DFT results

Q: What does rev-vdW-DF2 give for SiH2OC(CH3)(CHC(CH3)(O)) adsorbed on the Rh(211) surface (remark: some starts fell apart, so it may be short-lived)?
A: The shortest bond from adsorbate C to surface Rh is 2.15 Å, the shortest bond from adsorbate O to surface Rh is 2.00 Å, the shortest bond from adsorbate Si to surface Rh is 2.31 Å, the shortest bond from adsorbate H to surface Rh is 1.66 Å, the longest C-C bond length within the adsorbate is 1.52 Å and the longest C-O bond length within the adsorbate is 1.45 Å.